Computed values

Calculations on Ta<sub>3</sub>SeI<sub>7</sub> [P6<sub>3</sub>mc] with r2SCAN+rVV10 yield a hole effective mass m<sub>h</sub>* in the (001) plane of 12 m0 and a hole effective mass along c of 9.6 m0.
Calculations on CdAlCl<sub>4</sub> [P-1] with r2SCAN+rVV10 yield an effective mass of holes at 30° to the ac-plane normal of 4.1 m0, a hole band mass in a direction inclined at 21° to [100] of 6.8 m0 and an effective mass of holes in a direction inclined at 2° to [1−1−1] of 12 m0.
Calculations on Er<sub>2</sub>Si<sub>2</sub>O<sub>7</sub> [P2<sub>1</sub>/c] with DFT (r2SCAN) yield an effective mass of holes in a direction inclined at 7° to [10−1] of 2.2 m0, an effective mass of holes in a direction inclined at 3° to [101] of 3.4 m0 and a m<sub>h</sub>* along b of 4.0 m0.
Calculations on SrBi2Ta2O9 [I4/mmm] with DFT (r2SCAN) yield a hole effective mass m<sub>h</sub>* in the (001) plane of 3.0 m0 and a hole effective mass along c of 9.3 m0.
Calculations on K<sub>3</sub>PrTm<sub>2</sub>Te<sub>6</sub> [C2/m] with r2SCAN+rVV10 yield an effective mass of holes in the a direction of 0.38 m0, a m<sub>h</sub>* along b of 0.38 m0 and an effective hole mass along the ab-plane normal of 2.3 m0.
With r2SCAN+rVV10, we obtain for CsTlCeCl6 [P-31c] a hole effective mass m<sub>h</sub>* in the (001) plane of 19 m0.
With DFT (r2SCAN), we obtain for LiAmTi<sub>2</sub>O<sub>6</sub> [Pmc2<sub>1</sub>] a m<sub>h</sub>* along b of 19 m0 and a hole effective mass along c of 42 m0.
Calculations on C<sub>17</sub>H<sub>16</sub>N<sub>2</sub>O<sub>4</sub> [P-1] with r2SCAN+rVV10 yield an effective mass of holes in the a direction of 4.8 m0 and a hole effective mass at 21° from the b axis of 45 m0.